Computed values

| Formula | Symmetry | System | Method | Work function [eV] |
|---|---|---|---|---|
| Hf2RuSi2(1 0 0) | P4/mbm, No. 127 | 9.4 Å thick layer | HSE12s | 4.17 |
| Ti6ZnTe2 | P-62m | (10-10) surface, 18.3 Å film | r2SCAN+rVV10+SOC | 3.73 |
| U2PtC2(1 1 0) | I4/mmm, No. 139 | 4.9 Å thick layer | r2SCAN+SOC | 2.65 |
| fluorite PaO2(1 1 0) | - | 3.8 Å thick layer | DFT-HSE06 | 2.57 |